Computed values

## Sr2OI2 (Ibam, no. 72), Br_I, 1 in 12
r2SCAN meta-GGA results
energy of substitution: -0.54 eV

## Ti5Ge3 (P63/mcm), Sc substituting for Ge, 1 in 12
r2SCAN meta-GGA results
energy of substitution: 3.74 eV

## K2B2S7 (P-1, no. 2), Ba_K, 1 in 8
PET-OMat-S (machine-learned potential) results
energy of substitution: -1.31 eV

## Zr6Sn2O (P4/mnc), Hf substituting for Zr (13-fold site), 1 in 24
MACE-MPA-0 (machine-learned potential) results
remark: doubtful: it relaxed to a cell whose proportions differ from the given one's by over 8%
energy of substitution: 0.19 eV

## Au5Ga2Ge2 (C2/m, no. 12), Si_Ga, 1 in 6
PET-OMat-S (machine-learned potential) results
energy of substitution: 0.56 eV

## Co2FeAl (Fm-3m), Si substituting for Al, 1 in 8
SevenNet-l3i5 (machine-learned potential) results
energy of substitution: -0.04 eV

## LaZnAl (P4/nmm, no. 129), Ga_Al, 1 in 8
OFR2 results
remark: doubtful: it includes the strain energy of another functional's geometry
energy of substitution: -0.16 eV

## Te (P3_121, no. 152), In_Te, 1 in 27
PBEsol+D3(BJ) results
remark: doubtful: it includes the strain energy of another functional's geometry
energy of substitution: -0.55 eV

## Ag3Ga2AlSe6 (I-4, no. 82), Ge_Ga (site 2 of 3), 1 in 4
r2SCAN meta-GGA results
energy of substitution: 1.89 eV

## NbPdSi (Pnma), Pt substituting for Pd, 1 in 8
r2SCAN meta-GGA results
energy of substitution: -0.47 eV

## SrBeF4 (P21/c), Cu substituting for Be, 1 in 8
r2SCAN+D3(BJ)-ATM results
remark: doubtful: it includes the strain energy of another functional's geometry
energy of substitution: 6.26 eV

## M-GdTaO4, Pt_Ta, 1 in 4
BEEF-vdW results
remark: doubtful: it includes the strain energy of another functional's geometry
energy of substitution: 10.32 eV

## Cu3Au-type VIr3, Mg_V, 1 in 8
SOGGA results
energy of substitution: 1.04 eV

## hexagonal Ga2S3 (P61), Sb substituting for S (site 1 of 3), 1 in 18
PET-OMat-S+D3(BJ) (machine-learned potential) results
energy of substitution: 2.34 eV

## YAg7Al5 (C2, no. 5), Ga_Al (next to 6 Ag and 4 Al), 1 in 10
SevenNet-0 (machine-learned potential) results
energy of substitution: 0.08 eV

## SrNi3Al2 (P6/mmm), Ge substituting for Al, 1 in 12
r2SCAN+SOC results
energy of substitution: -0.09 eV

## AgHg2GaTe4 (I-42m, no. 121), Tl_Hg, 1 in 8
BEEF-vdW results
remark: doubtful: it includes the strain energy of another functional's geometry
energy of substitution: 0.14 eV

## LaPtCu4 (P-6m2, no. 187), Ag_Pt, 1 in 6
SevenNet-l3i5 (machine-learned potential) results
energy of substitution: 1.40 eV

## Pt3In7 (Im-3m, no. 229), Sn_Pt, 1 in 12
HSE06 hybrid DFT results
remark: doubtful: it includes the strain energy of another functional's geometry
energy of substitution: 2.71 eV

## Ir2ZnGa (Fm-3m, no. 225), In_Ga, 1 in 8
TM results
remark: doubtful: it includes the strain energy of another functional's geometry
energy of substitution: 1.14 eV

## IrGe2 (Fm-3m), Si substituting for Ge, 1 in 16
DFT (PBEsol) results
energy of substitution: -0.37 eV

## La2PdAu3Ge4 (C222), Cu substituting for Au (4-fold site), 1 in 9
r2SCAN meta-GGA results
remark: doubtful: it includes the strain energy of another functional's geometry
energy of substitution: 0.24 eV

## TaSn2S4Se2 (P-3m1, no. 164), Pb_Sn, 1 in 8
MS-B86bl results
remark: doubtful: it includes the strain energy of another functional's geometry
energy of substitution: 1.42 eV

## InAl4AsSb4 (R3m), Sn substituting for In, 1 in 4
SevenNet-0 (machine-learned potential) results
energy of substitution: 0.32 eV